First-principles data

| crystal | symmetry | system | method | remark | result |
|---|---|---|---|---|---|
| Ni2CuAl4 | R3m | - | DFT (LDA) | - | electronic DOS in a window of about ±0.2 eV centered on the Fermi energy 0.446 states/eV per atom |
| MoRh7 | Fm-3m | neutral C interstitial, 32-atom cell | DFT-PBEsol | - | electronic DOS in a window of about ±0.4 eV centered on the Fermi energy 1.115 states/eV per atom |
| triclinic Cs3YF6 | P-1, No. 2 | - | DFT-PBEsol | - | a-axis lattice constant 6.765 Å; b-axis lattice constant 6.813 Å; cell parameter along the c axis 6.999 Å |
| hexagonal Y3Rh2Au3 | P-62m, No. 189 | - | hybrid DFT (HSE06) | doubtful: it includes the strain energy of another functional's geometry | formation energy per atom -0.93 eV atom⁻¹ |
| Ba2AgB2O6 | C2/m | neutral Ag vacancy, 66-atom cell | vdW-DF-cx | - | electronic DOS in a window of about ±0.4 eV centered on the Fermi energy 0.116 states/eV per atom |
| trigonal Ag2Cu5Al5 | P3m1, No. 156 | Ga incorporated on the Al sublattice (site 4 of 5), 5% Ga | DFT-PBEsol | - | electronic DOS in a window of about ±0.4 eV centered on the Fermi energy 0.329 states/eV per atom |
| tetragonal Ca4SnP | P4/mmm, No. 123 | In incorporated on the Sn sublattice, 1 in 4 | DFT (r2SCAN) | - | electronic DOS in a window of about ±0.4 eV centered on the Fermi energy 0.349 states/eV per atom |
| La2Ni3P4 | P-4m2 | neutral P vacancy (3-fold site), 36-atom cell | DFT (LDA) | - | electronic DOS in a window of about ±0.4 eV centered on the Fermi energy 0.443 states/eV per atom |
| trigonal WMo2VTe8 | P3m1, No. 156 | neutral Mo vacancy (site 1 of 2), 36-atom cell, from the pure elements | rVV10 | - | ΔE_f 3.09 eV |
| AcFBrI | - | S incorporated on the F sublattice in a sheet, 1 in 9 | DFT (r2SCAN) | doubtful | ionization energy 6.72 eV |
| Ta3Cr | P4/mmm | - | r2SCAN+rVV10 | - | electronic DOS in a window of about ±0.4 eV centered on the Fermi energy 1.107 states/eV per atom |
| monoclinic Sr4GaBi | C2/c, No. 15 | (010) face, 14.7 Å film | HSE12 | doubtful: it includes the strain energy of another functional's geometry | surface energy γ 0.32 J/m² |